Computed values

With MACE-MPA-0 (machine-learned potential), we obtain for Na4GeO3 (space group Cc) (remark: without LO-TO splitting) a maximum zone-center phonon frequency (no LO-TO splitting) of 558 1/cm.
With PET-MAD-S 1.6 (machine-learned potential), we obtain for Li4BN2Cl (space group P4/mmm) (remark: without LO-TO splitting) a maximum zone-center phonon frequency (no LO-TO splitting) of 1711 1/cm.
With PBE, we obtain for ordered Rb0.5K0.5Cl (space group P4/mmm) (remark: without LO-TO splitting) a maximum zone-center phonon frequency (no LO-TO splitting) of 134 1/cm.
With SevenNet-0 (machine-learned potential), we obtain for PTaO4 (space group Cmcm) (lattice parameters set to PVO4 values) (remark: without LO-TO splitting) a maximum zone-center phonon frequency (no LO-TO splitting) of 1032 1/cm.
With PBE, we obtain for NiCuAl2 (space group P4/mmm) (-3% biaxial strain in the (110) plane) (remark: without LO-TO splitting) a maximum zone-center phonon frequency (no LO-TO splitting) of 372 1/cm.
With EAM (force field), we obtain for Fe3Pd5 (space group Pmm2) (remark: without LO-TO splitting) a maximum zone-center phonon frequency (no LO-TO splitting) of 244 1/cm.
With PET-OMat-S (machine-learned potential), we obtain for Hf4BNS2 (space group P-3m1) (remark: without LO-TO splitting) a maximum zone-center phonon frequency (no LO-TO splitting) of 597 1/cm.
Calculations on KCaLuH6 (space group P-6m2) with PBEsol (remark: without LO-TO splitting) yield a maximum zone-center phonon frequency (no LO-TO splitting) of 1413 1/cm.
With SevenNet-0 (machine-learned potential), we obtain for ordered Cd0.5Zn0.5Se0.5Te0.5 (space group P3m1) (+1.6% strain along [11-20], no Poisson relaxation) (remark: without LO-TO splitting) a maximum zone-center phonon frequency (no LO-TO splitting) of 175 1/cm.
Calculations on ScInO3 (space group R3c) with r2SCAN (remark: without LO-TO splitting) yield a maximum zone-center phonon frequency (no LO-TO splitting) of 637 1/cm.
Calculations on SnGeBi2Te5 (space group Cm) with PET-MAD-S 1.6 (machine-learned potential) (remark: without LO-TO splitting) yield a maximum zone-center phonon frequency (no LO-TO splitting) of 140 1/cm.
With PBEsol, we obtain for Si2N2O (space group Cmc2_1) (uniaxial strain ε = +2% along [001]) (remark: without LO-TO splitting) a maximum zone-center phonon frequency (no LO-TO splitting) of 1062 1/cm.
With PBE, we obtain for Hg2ZnS3 (space group C2) (remark: without LO-TO splitting) a maximum zone-center phonon frequency (no LO-TO splitting) of 348 1/cm.
Calculations on Mg3CdZn2Te6 (space group P3m1) with PET-OMat-S (machine-learned potential) (remark: without LO-TO splitting) yield a maximum zone-center phonon frequency (no LO-TO splitting) of 271 1/cm.
Calculations on In2O (space group Pn-3m) with r2SCAN (remark: without LO-TO splitting) yield a maximum zone-center phonon frequency (no LO-TO splitting) of 326 1/cm.
Calculations on Fe2Co3Pt3 (space group P-4m2) with EAM (force field) (remark: without LO-TO splitting) yield a maximum zone-center phonon frequency (no LO-TO splitting) of 259 1/cm.